First-principles data

IrPSe (#198) / HSE06 with spin-orbit coupling / ΔE$_g$ (smallest vertical gap minus band gap, HSE06 with SOC): 0.47 eV / SOC-induced band gap narrowing (HSE06): 0.04 eV
potassium nickel arsenide (K$_2$NiAs$_2$) (#63) / HSE06 with spin-orbit coupling / ΔE$_g$ (smallest vertical gap minus band gap, HSE06 with SOC): 0.00 eV / SOC-induced band gap narrowing (HSE06): 0.00 eV
Ca2Pb (Fm-3m) / HSE06 with spin-orbit coupling / ΔE$_g$ (smallest vertical gap minus band gap, HSE06 with SOC): 0.20 eV / SOC-induced band gap narrowing (HSE06): 0.35 eV
ZnS (Pmn21) / HSE06 with spin-orbit coupling / ΔE$_g$ (smallest vertical gap minus band gap, HSE06 with SOC): 0.00 eV / SOC-induced band gap narrowing (HSE06): 0.02 eV
Sn$_2$BiSe$_2$I$_3$ (#36) / HSE06 with spin-orbit coupling / ΔE$_g$ (smallest vertical gap minus band gap, HSE06 with SOC): 0.08 eV / SOC-induced band gap narrowing (HSE06): 0.37 eV